DFT results

a-SiO2 with Si-CH3 species at an areal density of 4.1 nm⁻², etch step (*O)3Si(CH3) + HF(g) + H2O(g) → (*O)2SiF(CH3) + *OH + H2O(g) (HF breaking the Si-O back bond, with H2O as the proton's relay), four-coordinate Si site, Si-O = 1.61/1.64/1.66 Å and Si-C = 1.84 Å in the initial state, 1.66 Å bond dissociates, 1.45 nm² periodic cell / RPBE//r2SCAN+rVV10 (remark: not checked against measurements; one patch of a glass that a learned potential made; one site of one small amorphous model) / simultaneous adsorption energy of both reactant molecules (below zero when bound) -0.43 eV / reaction energy ΔE at the most favourable site found (isolated reactants to isolated products) -1.70 eV